When GaRhF6 (space group P-421m) is calculated with DFT (r2SCAN), the calculated least direct gap is 1.54 eV.

We ran hybrid DFT (HSE06) on double perovskite Sr2YbRuO6 and found that its calculated least direct gap is 2.47 eV.

We ran DFT (r2SCAN) on Ag3InHfO5 (space group P21/m) and found that its calculated least direct gap is 1.15 eV.

When Ge3As6S (space group P21/m) is calculated with r²SCAN+rVV10, the calculated least direct gap is 1.36 eV.